When orthorhombic Fe5Al3 intermetallic (space group #65) (-1.5% uniaxial strain along [001]) is calculated with r2SCAN (remark: doubtful: it relaxed to a cell whose proportions differ from the given one's by over 8%), the total magnetic moment per atom is 1.48 Bohr magnetons per atom. When cubic rubidium chromium telluride Rb3CrTe4 (space group #217) is calculated with PBEsol, the total magnetic moment per atom is 0.12 Bohr magnetons per atom. We ran BEEF-vdW on tetragonal Ti4FeCo3 intermetallic (space group #139) (I4/mmm order with 50% unlike pairs) and found that its total magnetic moment per atom is 0.32 Bohr magnetons per atom. We ran r2SCAN on orthorhombic RuCoNi2 intermetallic (space group #44) and found that its total magnetic moment per atom is 1.01 Bohr magnetons per atom. When tetragonal La2Fe2O3S2 (space group #139) is calculated with HSE06, the total magnetic moment per atom is 0.89 Bohr magnetons per atom. We ran PBEsol on orthorhombic MoCo5Pt6 intermetallic (space group #71) and found that its total magnetic moment per atom is 0.75 Bohr magnetons per atom. When Ni2CuZn (space group Fm-3m) (on the lattice of Ni2CuSn) is calculated with PBEsol, the total magnetic moment per atom is 0.00 Bohr magnetons per atom. When Ir3Fe (space group Cmcm) (-1% biaxial strain in the (001) plane) is calculated with PBEsol, the total magnetic moment per atom is 0.00 Bohr magnetons per atom.